First-principles data

Q: What does r²SCAN give for a neutral Be-site vacancy (3-fold site) in Be3BaO4 in #190 (64-atom supercell, referenced to the pure elements) (remark: doubtful: it includes the strain energy of another functional's geometry)?
A: The energy of formation is 8.3 eV.

Q: What does LDA give for ordered NaAgSe0.5S0.5 in #99?
A: The maximum phonon frequency at Γ (simulation cell) is 226.2 cm-1.

Task: estimate the PBEsol result for the cupric oxide (1 0 1) surface in #131 (10.2 Å thick film).
Answer: work function Φ 5.5 eV
When CuO (C2/c) is measured, the work function is 5.34 eV (photoelectric threshold of semiconductor, surface possibly not fully clean).

Q: What does LDA give for a neutral Ga-site vacancy (site 4 of 4) in AlGa4InN6 in #8 (36 atoms/cell)?
A: The average nearest-neighbor outward relaxation at the defect site is 0.194 Å and the largest atomic shift in the host crystal is 0.273 Å.

Task: estimate the revPBE result for the InMg5 (10-10) surface in #189 (4.8 Å thick film) (remark: doubtful).
Answer: mean density of states in a window of roughly ±0.2 eV centred on EF 0.620 states/eV per atom

Q: What does MACE-MPA-0 (machine-learned potential) give for CoNi2Cu3 in Pmmm?
A: The incompressibility is 170 GPa.

Q: What does PBE+D3(BJ) give for the AlGa2As2Sb (1 0 0) surface in #119 (4.2 Å thick film)?
A: The EA is 3.9 eV.

Q: What does PET-OMat-S (machine-learned potential) give for ordered Ga0.2Al0.8As0.6Sb0.4 in #160?
A: The formation enthalpy is -0.3 eV atom⁻¹.